Q: What does rev-vdW-DF2//r2SCAN+rVV10 give for the reaction MoCl5 → MoCl5* (between the inhibitors) at a full inhibitor layer of butanethiol (bound by BuSH → C4H9S* + ½ H2; 5.9 per nm²) on bare Mo(110) (1.54 nm² cell) (remark: not checked against measurements; its electronic state is in doubt; the inhibitors move aside, over an unknown barrier)?
A: The E(adsorbed products) − E(separated reactants) is -1.84 eV.

Q: What does r2SCAN+rVV10//rev-vdW-DF2 give for the Ru(0001) surface reaction step RuCl(CO)$_3$(s) + AlH$_3$Cl(s) → RuHCl(CO)$_3$(s) + AlH$_2$Cl(s), with (s) denoting an adsorbed surface species (remark: this method puts whole depositions too far uphill; a ligand is bound by another atom than usual)?
A: The energy of reaction with all species adsorbed separately is 0.62 eV.

Q: What does rev-vdW-DF2//r2SCAN+rVV10 give for the reaction MoCl5 → MoCl4* + Cl* at a full inhibitor layer of 1,2,4-triazole (bound by triazole → C2H2N3* + ½ H2; 5.6 per nm²), less one molecule per cell, on clean TiN(100) surface (1.78 nm² cell) (remark: not checked against measurements; its electronic state is in doubt)?
A: The E(adsorbed products) − E(separated reactants) is -2.42 eV.

Q: What does optB88-vdW//r2SCAN+rVV10 give for the reaction [C8H11O2Si]* + Ru(tmm)(CO)3 → [C8H11O2Si]Ru(tmm)(CO)2* + CO (Ru(tmm)(CO)3 = tricarbonyl(trimethylenemethane)ruthenium) at a full inhibitor layer of trimethoxy(phenyl)silane (bound by SiPh(OMe)3 + H* → SiC8H11O2* + CH4O; 2.1 per nm²) on a-SiO$_2$ (4.1 OH/nm²) (1.45 nm² cell) (remark: not checked against measurements; one patch of a glass that a learned potential made; the slab has a lower form)?
A: The E(adsorbed products) − E(separated reactants) is 0.67 eV and the ΔE, separated reactants → separated products is 0.84 eV.

Task: estimate the rev-vdW-DF2 result for the W(CH$_2$)(CH$_3$)* fragmentation step giving W(CH$_3$)* + CH$_2$* on an W(110) slab (remark: this method puts whole depositions too far uphill).
Answer: energy of reaction with all species adsorbed separately 0.05 eV

Task: estimate the ωB97M-V//r2SCAN+rVV10 with a CCSD(T) cluster correction result for the reaction Cl* + H* → HCl(g) (recombinative desorption) at the two atoms of one dimer (Ge-Cl and Ge-H) on otherwise Cl-covered Si(001)-2×1 (2.36 nm² cell) (remark: not checked against measurements).
Answer: reaction energy ΔE$_r$ to the isolated products 2.09 eV, ΔE$_{rxn}$ (adsorbed products, before desorption) 1.64 eV and product desorption energy 0.44 eV

Q: What does rev-vdW-DF2 give for the elementary step C$_2$H$_5$* → C$_2$H$_4$* + H* on the Si-terminated (011) surface of IrSi (axes b < a < c) (remark: not checked against measurements)?
A: The energy of reaction with all species adsorbed separately is 0.46 eV.

Task: estimate the rev-vdW-DF2 result for the surface step CH$_2$CC(O)CHCCC* + O* → CHCC(O)CHCCC* + OH* on the (211) face of iridium (remark: not checked against measurements).
Answer: energy of reaction with all species adsorbed separately 0.07 eV